Simulation summary

## Al₅InNP₃As₂ (Pm, #6)
PBEsol results
isotropic shear modulus μ (Hill approximation): 40.70 GPa
Hill Young's modulus E_H: 104.9 GPa
ν_VRH: 0.288
Vickers hardness (empirical model): 6.146 GPa
v_L (polycrystal): 6.258 km s⁻¹
shear sound speed (polycrystalline): 3.412 km s⁻¹